First-principles data

r2SCAN+rVV10 predicts that the band of the bend of OH bonded to Ga (the higher in wavenumber of 2 such; one mode per cell) on amorphous InGaZnO₄ with 6.9 OH/nm² (1.2 nm² surface cell) (remark: such values missed their lab check in r2SCAN+rVV10; one small patch, and a learned potential made the glass) has a harmonic frequency ω of 989 1/cm and a harmonic vibrational frequency upon H-to-D isotopic substitution of 734 1/cm.